Simulation summary

tetragonal InAlNiCo in I4/mmm; PET-OMat-S (machine-learned potential); formation enthalpy -0.21 eV/atom
WMoTe4 in C2/m; DFT (PBE) (remark: doubtful: it includes the strain energy of another functional's geometry); formation enthalpy -0.16 eV/atom
orthorhombic NiPdSi in Amm2; r2SCAN meta-GGA (remark: doubtful: it includes the strain energy of another functional's geometry); formation enthalpy -0.54 eV/atom
triclinic Ga$_2$In$_2$PSb$_2$As in P1; DFT (PBE); formation enthalpy -0.20 eV/atom
monoclinic VHfSe$_2$Te$_2$ in Pm, 2D sheet, 1 layer; DFT (PBE) (remark: doubtful: it includes the strain energy of another functional's geometry); formation enthalpy -0.78 eV/atom
monoclinic SnGe$_2$S$_6$ in C2; DFT (PBE); formation enthalpy -0.22 eV/atom
hexagonal VTaN$_2$ in P-6; rev-vdW-DF2; formation enthalpy -1.37 eV/atom
trigonal Al$_3$AuCo in P3m1; DFT-LDA; formation enthalpy -0.54 eV/atom
Hf4S7O in P1; DFT (PBEsol); formation enthalpy -1.76 eV/atom
monoclinic cadmium hafnate in C2/m; DFT (PBEsol); formation enthalpy -2.46 eV/atom
monoclinic InAl$_3$Sc$_6$N$_{10}$ in Pm; DFT (PBEsol); formation enthalpy -1.57 eV/atom
CoCu2Au3In6 in P2/m; r2SCAN meta-GGA (remark: doubtful: it includes the strain energy of another functional's geometry); formation enthalpy -0.07 eV/atom
SnCSi4 in P1; DFT (PBE) (remark: doubtful: it includes the strain energy of another functional's geometry); formation enthalpy 0.24 eV/atom
monoclinic Mn$_3$Ca$_2$O$_8$ in C2/m; DFT (PBEsol); formation enthalpy -2.30 eV/atom
monoclinic PdNi$_2$Ti$_5$Si$_8$ in Pm; DFT (PBEsol); formation enthalpy -0.61 eV/atom
trigonal Zn$_3$Au$_4$Cu$_5$ in P321; DFT-LDA; formation enthalpy -0.04 eV/atom
cubic Sn$_2$Ni$_3$CoV$_2$ in Pn-3m; MACE-MPA-0 (machine-learned potential); formation enthalpy -0.09 eV/atom
monoclinic Al$_2$Ga$_3$PSb$_2$As$_2$ in Cm; r2SCAN meta-GGA (remark: doubtful: it includes the strain energy of another functional's geometry); formation enthalpy -0.39 eV/atom
monoclinic InBiSb$_2$Te$_6$ in Cm; DFT-LDA (remark: doubtful: it includes the strain energy of another functional's geometry); formation enthalpy -0.17 eV/atom
trigonal Hf$_4$Se$_4$Te$_3$S in P3m1, 2D sheet, 1 layer; optB88-vdW (remark: doubtful: it includes the strain energy of another functional's geometry); formation enthalpy -1.17 eV/atom
rhombohedral AlIn$_2$BO$_6$ in R32; MACE-MPA-0 (machine-learned potential); formation enthalpy -2.14 eV/atom
Ga3PAs2 in Imm2; DFT (PBE); formation enthalpy -0.39 eV/atom
tetragonal SnZrSrBaO$_6$ in I-4; r2SCAN meta-GGA; formation enthalpy -3.09 eV/atom
FeSe in P4/nmm; DFT-LDA (remark: doubtful: it includes the strain energy of another functional's geometry); formation enthalpy -0.34 eV/atom; vs measured: formation enthalpy = -75.3 kJ/mol (298 K)